RbLiZrF6 (space group P4/nmm) | HSE06 | theoretical bandgap: 8.97 eV
SrHgOS (space group P6_3mc) | HSE06 | theoretical bandgap: 1.85 eV
Na2La2O2I5 (space group C2/m) | r²SCAN | theoretical bandgap: 2.04 eV
BiIrS3 (space group R-3) | HSE06 | theoretical bandgap: 0.97 eV
Rb2CuInCl6 (space group Cmcm) | HSE06 | theoretical bandgap: 0.47 eV
Cs3Au3Sb2 (space group Cmce) | HSE06 with spin-orbit coupling | theoretical bandgap: 1.67 eV
SnNb5Se8 (space group C2/m) | r²SCAN | theoretical bandgap: 0.00 eV
Li3Mg4Al3O10 (space group C2/m) | HSE06 | theoretical bandgap: 7.55 eV
KMg4AsP2 (space group R-3m) | r²SCAN+rVV10 | theoretical bandgap: 1.72 eV
Fe3(H2PO4)(PO4)(OH)5·H2O (space group Cm) | r²SCAN+rVV10 | theoretical bandgap: 1.57 eV
Rb3LuBr6 (space group R-3c) | DD-r²SCANH with spin-orbit coupling | theoretical bandgap: 7.53 eV
K2TlBi (space group Fm-3m) | HSE06 with spin-orbit coupling | theoretical bandgap: 0.00 eV